orthorhombic C13H8Br2O (Ccc2, no. 37) by r2SCAN+rVV10 => conduction-band effective mass along b 4.6 m_e, effective mass of electrons along the crystallographic a axis 9.5 m_e, electron effective mass along the c axis 9.9 m_e
HgUBr3 (R-3) by r2SCAN+rVV10 => effective mass of conduction electrons within the a–b plane 13 m_e, electron effective mass along the c axis 9.6 m_e
rhombohedral AlO12Tc3 (R3c, no. 161) by r2SCAN meta-GGA => effective mass of conduction electrons within the a–b plane 7.7 m_e, electron effective mass along the c axis 13 m_e
hexagonal ClInK6Te4 (P63mc, no. 186) by r2SCAN+rVV10 => effective mass of conduction electrons within the a–b plane 0.38 m_e, electron effective mass along the c axis 0.43 m_e
monoclinic KLaS4Si (P21, no. 4) by r2SCAN+rVV10 => conduction-band effective mass along b 1.1 m_e, electron effective mass along a direction 14° from [10−1] 1.4 m_e, electron effective mass along a direction 2° from [101] 3.5 m_e
triclinic CH3NH3C4H5O6 (P1, no. 1) by r2SCAN+rVV10 => electron mass 6° off the c-axis 5.4 m_e, effective mass of electrons at an angle of 9° to the normal of the (100) plane 7.2 m_e
trigonal Mo2Se2Te4W (P3m1, no. 156) by r2SCAN+rVV10 => effective mass of conduction electrons within the a–b plane 0.46 m_e
triclinic C9H15BN8 (P-1, no. 2) by r2SCAN+rVV10 => electron effective mass along a direction 7° from [10−1] 4.7 m_e, electron effective mass along a direction 24° from [101] 7.2 m_e, conduction-band effective mass 16° off the ac-plane normal 16 m_e